## a-InZnO (In:Zn = 1:2), O atom (bonded to 2 In and 2 Zn at 1.97 to 2.28 Å), defect-free, quenched sample 5
LAK on r²SCAN geometries results
remark: such values missed their lab check; a learned potential made the glass
¹⁷O NMR quadrupolar coupling parameter C_Q: -3.01 MHz

## polar Pca2₁ HfO$_2$ with cation-site fractions of 3.12% Mg and 6.25% Ta, stress-free, one quasi-random Hf29Ta2MgO64 cell
DFT-PBEsol results
remark: not checked against measurements
unit-cell dimension a: 5.221 Å
b-axis lattice constant: 5.004 Å
cell length c: 5.034 Å

## clean Si(111)(2×2), adatom–rest-atom model, C atom (in C2H4O2; bonded to 2 O and C, and to Si of the surface) of reacted acetic acid (inserted into a surface Si-Si bond), coverage 0.65 per nm²
r²SCAN ΔSCF on r²SCAN+rVV10 geometries results
remark: not checked against measurements; the real surface's full reconstruction is left out; other products may be lower
C 1s BE shift (reference: C attached to C and 2 O in AcOH vapor): -3.56 eV
initial-state C 1s binding energy shift with respect to C bound to 2 O and another C in gaseous AcOH: -0.17 eV
core-hole screening contribution to the C 1s binding energy shift with respect to C bound to 2 O and another C in gaseous AcOH: -3.39 eV

## CaMgSi$_2$O$_6$ with an amorphous structure, reaction Ca-O + H2 → Ca-H + H-O of one molecule with one Ca-O bond, at one 2.33 Å bond picked as typical, with the attacked Ca bonded to 8 O, and the leaving O to 1 Si, 1 Mg and 2 Ca at angles of 84°, 91° and 140° to the bond, before the molecule comes
r²SCAN+rVV10 results
remark: a learned potential made the glass
attacked-Ca Bader charge: 1.64 e
net Bader charge on the departing O: -1.61 e

## HfC (Fm$\bar{3}$m), vacancy-mediated Pt diffusion, on Hf's site, paired with a vacancy of Hf
DFT-r2SCAN results
remark: not checked against measurements
solute–vacancy binding energy (positive = attractive): 1.92 eV

## fluorinated rutile SnO2(110), with 9.3 F per nm², reaction Sn* + 4 F* + HBr(g) → Sn vacancy + SnF3Br(g) + HF(g) at a top Sn atom (originally bonded to 5 O and 1 F), 1.29 nm² cell
RPBE//r²SCAN+rVV10 results
remark: r2SCAN+rVV10 missed its lab check on which materials etch; sensitive to the slab's thickness
overall reaction energy, normalized per atom removed: 2.08 eV

## interstitial H in amorphous In-Ti oxide (In:Ti = 5:1), 155-atom sample no. 3, Fermi level at the conduction band minimum, against ½H2
DFT-HSE06 results
remark: a learned potential made the glass; not checked against measurements
formation energy E^f[X^q] of the lowest-energy site, q = +1: -1.05 eV
formation energy E$_f$ at the most favorable site for charge -1, with the -1 state restricted to the hydride: 0.78 eV
formation energy of a hydroxyl with two nearby trapped electrons at the most stable site in charge state -1: -0.06 eV

## α-AlF3(01-12) at its fivefold site, top Al atom (originally bonded to 5 F) carrying 2 OiPr (the surface has 2 F fewer), 1.92 nm² cell
r²SCAN+rVV10 results
remark: a state may be metastable
q$_{Bader}$(Al): 2.64 e
total Bader charge on the ligands: -1.60 e
outward relaxation of the Al atom: 0.17 Å
minimum Al-surface bond length: 1.77 Å
remaining back-bond count of the Al atom to the surface: 4

## the reaction Ru(Me-amd)2(CO)2* + H* → Ru(Me-amd)(CO)2* + HMe-amd* on Ru(0001) precovered with 10.1 H per nm², 1.59 nm² cell, HMe-amd: N,N'-dimethylacetamidine, Me-amd: N,N'-dimethylacetamidinate
RPBE//rev-vdW-DF2 results
remark: the search may have missed a lower arrangement of the layer; the barrier may be too low, as DFT didn't follow the whole path
reaction barrier referenced to the separately adsorbed reactants: 1.07 eV

## amorphous mixed oxide of indium, gallium and zinc in the atomic proportions 1:1:2, Ga atom (bonded to 4 O; 3.13 Å from the defect) at an O vacancy (charge 0; the missing O was bonded to 1 In, 1 Ga and 2 Zn; nearest metals Ga at 1.6 Å, In at 1.6 Å, Zn at 2.7 Å, Zn at 2.9 Å and Ga at 3.1 Å)
HSE06 on r²SCAN geometries results
remark: such values missed their lab check; a learned potential made the glass
⁷¹Ga NMR quadrupolar coupling parameter C_Q: 22.9 MHz

## amorphous In-Ga-Zn oxide (In:Ga:Zn = 5:1:6), H atom (neighbours In at 1.81 Å (which has 4 O), In at 2.08 Å (5 O), In at 2.21 Å (3 O); nearest O at 2.47 and 2.63 Å) at an O vacancy with one H 2.5 Å away (charge -1; as H on metal; the missing O was bonded to 3 In; the metals nearest to the vacant site are In at 1.9 Å, In at 2.2 Å, In at 2.4 Å, In at 2.5 Å and Ga at 3.6 Å)
DFT-r2SCAN results
remark: such values missed their lab check, which had only other elements; a learned potential made the glass; it may ionize in a larger cell; metals trap two of the electrons, and in HSE06 such forms are almost never as stable as charge +1; includes a lasting rearrangement of the glass
²H C_Q: 0.054 MHz
asymmetry parameter η of the electric field gradient tensor: 0.47

## bromellite (BeO), Au interstitial
G0W0 from r²SCAN + r²SCAN relaxation energies results
remark: a lower state may be missing; spin-orbit coupling matters here, and is left out; less sure for a partly filled d or f shell; a charge may not be stable; the carriers may be the host's own; an unsure finite-size correction; the host's gap may be too narrow; not converged with the cell's size; not checked against measurements
E(4+/3+) - E$_{VBM}$: 0.30 eV

## palladium at the coincidence interface joining Cu(111) to a graphene bilayer, one solute atom per 0.66 nm², matched at 12:13 surface cells, rotated by 16.1°, graphene strained by -1.5% and -1.5%
RPBE+D4 results
remark: not checked against measurements; an idealized interface, with no sites tried inside the graphene
E$_{seg}$,min (from a bulk Cu substitutional site, negative if bound): -0.38 eV

## amorphous mixed oxide of indium, gallium and zinc in the atomic proportions 2:1:3, Ga atom (neighbours O at 1.82, 1.85, 1.85 and 1.90 Å; nearest metal Zn at 2.89 Å; 4.85 Å from the defect) at an O vacancy with one H 3.0 Å away (charge 0; as H on metal; the missing O was bonded to 2 In and 2 Zn; the metals nearest to the vacant site are In at 1.8 Å, Zn at 2.1 Å, Zn at 2.1 Å, Zn at 2.5 Å and Zn at 3.4 Å)
HSE06 on r²SCAN geometries results
remark: not checked against measurements; a learned potential made the glass; the structure isn't a minimum in HSE06; this method's Ga and In couplings were 30 to 70% too small in two measured radicals; the isotropic part lacks core polarization; this form is never the stable one in HSE06
isotropic hyperfine parameter for ⁶⁹Ga: 45.2 MHz
⁶⁹Ga hyperfine tensor principal component with the smallest absolute value: 43.0 MHz
intermediate-magnitude principal value of the ⁶⁹Ga hyperfine tensor: 43.4 MHz
⁶⁹Ga hyperfine principal value (largest in magnitude): 49.1 MHz

## wurtzite CdSe (P6$_3$mc), Fe interstitial
DFT-HSE06 results
distance between Fe and its nearest neighbor Se in the +2 charge state: 2.42 Å
distance between Fe and its nearest neighbor Se in the +1 charge state: 2.45 Å

## one calcium atom on an unsupported 1H-MoSe$_2$ monolayer with two neighbouring columns of selenium removed
r²SCAN+rVV10 results
remark: this method missed its lab check
E$_b$ at the lowest-energy site, relative to the free atom (positive = bound): 4.77 eV
E$_{TS}$ − E$_{free}$ atom for penetration through the sheet: -3.53 eV
E$_f$ at the lowest-energy site (μ_Ca = bulk Ca): -2.53 eV
formation energy of the pass-through transition state, referenced to bulk Ca: -1.30 eV
ΔE$_{min}$ (ref. adatom on pristine sheet): -3.34 eV
energy at the through-sheet saddle point with respect to an adatom on the defect-free sheet: -2.11 eV